Compound  Symmetry  Case  Method  Atomic volume [A^3/atom]
ZrTiPd2Si4  Pm  -1.5% biaxial strain in the (001) plane  DFT (r2SCAN)  15.6
rhombohedral ordered PbS₀.₂₅Se₀.₅Te₀.₂₅  R-3m  ordered, space group R3m, 40% unlike pairs  DFT-PBEsol  28.9
rhombohedral Ca₃SiN₃  R-3  -  DFT-PBEsol  15.2
As2Ir2O7  Fd-3m  -  DFT (r2SCAN)  11.1